We ran r2SCAN-D4//ωB97X-D3(BJ) on the gas-phase dissociative electron attachment e⁻ + PH2(OMe) → PH2⁻ + OCH3 (remark: not checked against measurements) and found that its minimum energy thermochemically required for the reaction at 0 K is 1.93 eV.
We ran r2SCAN+rVV10 on the reaction B-O + HF → B-F + H-O of one molecule with one B-O bond in borophosphosilicate glass with three B and two P to 14 Si (modelled as Si28B6P4O75) (at one 1.36 Å bond picked as typical, with the attacked B bonded to 3 O, and the leaving O to 1 B and 1 Si at an angle of 127° to the bond, in the product) (remark: the glass is a bond-switching model; the attacked bond doesn't fully break) and found that its interatomic distance from the attacked B center to the leaving-group O is 1.70 angstrom, its B–F distance (attacked atom to the molecule's F) is 1.38 angstrom, its F–H distance (F from the molecule, H the transferred atom) is 2.97 angstrom and its distance between the leaving-group oxygen and the transferring hydrogen is 0.99 angstrom.
When an In atom (bonded to 5 O; 3.84 Å from the defect) at an O vacancy holding one H (charge +1; as H on metal; the missing O was bonded to 1 In and 3 Zn; nearest metals Zn at 1.9 Å, Zn at 2.0 Å, In at 2.4 Å, Zn at 2.8 Å and Zn at 3.1 Å) in amorphous In-Zn-O with In:Zn = 1:5 is calculated with LAK on r2SCAN geometries (remark: such values missed their lab check, which had only other elements; a learned potential made the glass), the QCC C_Q for In-115 is 238 MHz.
When the reaction Si-O + HF → Si-F + H-O of one molecule with one Si-O bond in Al₂SiO₅ (amorphous) (lowest among the bonds of this kind examined) is calculated with r2SCAN on r2SCAN+rVV10 geometries (remark: barely checked against measurements; a learned potential made the glass; probably about 0.2 eV too low, to judge by coupled cluster on molecules; the search is unsure in glasses with a metal; the molecule may have easier ways to react; the attacked bond doesn't fully break), the TS energy (relative to the isolated molecule and bare glass) is -0.09 eV.
When an O atom (bonded to 3 Ga at 1.84 to 2.04 Å) in amorphous oxide with a metal composition of In:Ga:Zn = 1:4:1 (pristine structure from quench run 1) is calculated with r²SCAN (remark: such values missed their lab check; a learned potential made the glass), the ¹⁷O quadrupole coupling constant (C_Q) is 6.45 MHz and the EFG asymmetry parameter η is 0.71.
We ran DD-PBE0 on N occupying the oxygen site in amorphous 4:1:1 In-Ga-Zn oxide (O site, pre-defect bonds to In of 2.04/2.09/2.12 Å, E_F = E_C, vs. ½N₂ and ½O₂) (remark: a learned potential made the glass; not checked against measurements, and a related check on crystals missed; one site in one model) and found that its charged-state formation energy (q = +1) is 5.52 eV and its charged-state formation energy (q = -1) is 4.20 eV.
We ran r²SCAN on an H atom (neighbours Zn at 1.83 Å (which has 4 O); nearest O at 2.16 and 2.39 Å) with the most spin in its sphere at interstitial H (charge 0; as H on metal; nearest metals Zn at 1.8 Å, Ga at 2.2 Å, Zn at 2.4 Å, Zn at 2.6 Å and Ga at 2.7 Å) in InGaZnO₄ quenched into the amorphous state at 3 K ps⁻¹ (remark: a learned potential made the glass; this form is never the stable one in HSE06) and found that its l = 0 component of the spin population in the atom's PAW augmentation sphere is 0.255 electrons.
When diffusion of the Sc self-interstitial along the coincidence interface of Al3Sc(111) with two sheets of graphene (3:16 coincidence cell, 30° rotation, graphene strained 1.8% and 1.8%) is calculated with RPBE+D4 (remark: the same calculation in r2SCAN missed its lab check; an idealized interface; the defect's lowest form includes an antisite, and might come apart), the E_seg relative to the same defect in bulk Al₃Sc (negative = bound) is -3.77 eV.
We ran ωB97M-V/SMD//B3LYP-D4 on the fourth transition state in the aqueous cleavage of the Si-C bond of SiF3-CH3 (a cluster model of a low-k organosilicate) by acid hydrolysis with H3O⁺ (3 further explicit waters, etchant at 1 mol/L, associative path; at this point: Si-O forms, Si-C breaks and 3 H transfers) and found that its Wiberg bond order between the central Si and the leaving C is 0.46, its net atomic charge of the silicon centre from intrinsic atomic orbitals is 2.00 e and its q_IAO(leaving C) is -0.89 e.
We ran r2SCAN+rVV10 on perovskite LaYO3 (stress-free, space group Pnma) (remark: not checked against measurements) and found that its Y-site ECoN is 6, its largest yttrium shift from the ideal position is 0.00 angstrom and its largest oxygen shift from the ideal position is 0.84 angstrom.
We ran harmonic transition-state theory on RPBE//rev-vdW-DF2 on the reaction CH2NH2* → CHNH2* + H* on Ru(10-11) and found that its log10 of the forward rate coefficient in s⁻¹ at 200 °C is 10.2, its log10 of the forward rate coefficient in s⁻¹ at 300 °C is 10.7, its log10 of the forward rate coefficient in s⁻¹ at 400 °C is 11.1 and its base-10 logarithm of the per-site reverse rate constant in s⁻¹ at 300 °C and unit coverages is 7.1.
We ran a collision-limit estimate on ωB97M-V//PBE0-D3(BJ) on the gas-phase reaction [BeMe2]2 → 2 BeMe2 (remark: not checked against measurements) and found that its log₁₀ of the upper-bound high-pressure-limit rate coefficient in s⁻¹ at 200 °C is 10.6, its log₁₀ of the upper-bound high-pressure-limit rate coefficient in s⁻¹ at 300 °C is 11.8 and its log₁₀ of the upper-bound high-pressure-limit rate coefficient in s⁻¹ at 400 °C is 12.7.
When the reaction Ni(acac)2* → Ni(acac)* + acac* on Ni/Si-terminated NiSi(111) (acac: acetylacetonate) is calculated with harmonic transition-state theory on RPBE//rev-vdW-DF2 (remark: an adsorbed state has a lower form, perhaps behind a barrier; DFT didn't follow the whole path), the log10 of the forward rate coefficient in s⁻¹ at 200 °C is 10.1, the log10 of the forward rate coefficient in s⁻¹ at 300 °C is 10.5 and the log10 of the forward rate coefficient in s⁻¹ at 400 °C is 10.8.
When gaseous RuBr3 (name: ruthenium tribromide) is calculated with ωB97M-V//ωB97X-D3(BJ) (remark: a ground state's spin is unsure), the change in cation energy upon geometry optimization from the neutral structure is -0.11 eV.
We ran scalar-relativistic Hartree-Fock on a pair of neutral Br and Au atoms in vacuum (lowest-energy electronic solution found, vs. two non-interacting atoms) (remark: not checked against measurements) and found that its interaction energy ΔE_int at 1.4 Å is 36.74 eV, its interaction energy ΔE_int at 1.5 Å is 23.07 eV, its interaction energy ΔE_int at 1.6 Å is 14.10 eV, its interaction energy ΔE_int at 1.8 Å is 4.346 eV, its interaction energy ΔE_int at 2 Å is 0.276 eV and its interaction energy ΔE_int at 2.2 Å is -1.234 eV.
When interstitial O at the 90° Shockley partial in Si in No. 227 (Burgers vector 1/6⟨112⟩, line along ⟨110⟩, glide plane (111), core structure: glide set, with the single-period reconstruction, one defect per 15.4 Å of line) is calculated with r²SCAN (remark: this method missed its lab check; may be wrong, to judge by measurements), the defect–dislocation binding energy for q = 0, positive for attraction is 0.94 eV.